| crystal | space group | functional | result |
|---|---|---|---|
| LaSc2O4 | R-3m | r2SCAN | calculated density 4.71 g/cm3; decomposition energy ΔE$_{d}$ (compound minus competing phases) 135 meV atom⁻¹; total density of states (TDOS) at E$_{F}$ 0.21 per eV per atom |
| Mo$_{2}$O$_{3}$ | R$\bar{3}$c, No. 167 | r²SCAN+U | calculated density 6.62 g/cm3; decomposition energy ΔE$_{d}$ (compound minus competing phases) -79 meV atom⁻¹ |